{"formula": "TaNb6C7", "sg": "R-3m", "case": "+3% uniaxial strain along [11-20], other dimensions held", "xc": "PET-MAD-S 1.6 (machine-learned potential)", "total energy per atom referenced to zero strain [meV atom⁻¹]": 11.77, "σ (uniaxial, tension positive) [GPa]": 11.41}
{"formula": "Sn5SeTe4", "sg": "R-3m", "case": "+1% biaxial strain in the (0001) plane, other dimensions held", "xc": "PBEsol", "calculated bandgap [eV]": 0.00}
{"formula": "Hf2La2O5Se2", "sg": "I4/mmm, tetragonal", "case": "at 4 GPa", "xc": "r2SCAN", "electron effective mass [m_e]": 0.57}
{"formula": "VInCd2As4", "sg": "I-4, tetragonal", "xc": "PBE", "atomic volume [Å³/atom]": 27.2}
{"formula": "In4GaAs2Bi3", "sg": "I-4m2, tetragonal", "xc": "SevenNet-0 (machine-learned potential)", "formation enthalpy [eV/atom]": -0.06}
{"formula": "InGdN2", "sg": "R-3m, rhombohedral", "case": "(0001) biaxial strain, ε = +2%", "xc": "PBE", "atomic volume [Å³/atom]": 14.6}
{"formula": "TaTe2", "sg": "P6_3/mmc, hexagonal", "xc": "LDA", "formation enthalpy [eV/atom]": -0.28}
{"formula": "Ag2ClBr", "sg": "Imma, orthorhombic", "case": "(001) biaxial strain, ε = +3.6%", "xc": "PBE", "longest Ag bond length in the first coordination shell [angstrom]": 2.979, "out-of-plane strain normal to (001) [%]": -4.641}